With PBEsol, we obtain for Ba2ZrTe4 (#139) ((001) plane strained biaxially by -0.8%) an elastic strain energy of 1.475 meV atom⁻¹ and a mean in-plane stress σ∥ (positive = tensile) of -0.699 GPa.
With CHGNet 0.3.0 (machine-learned potential), we obtain for Sr2ZrTiO6 (#87) (sheared by +1.8% between the [100] and [001] axes) an elastic strain energy of 0.748 meV atom⁻¹ and a shearing stress (τ) of 1.055 GPa.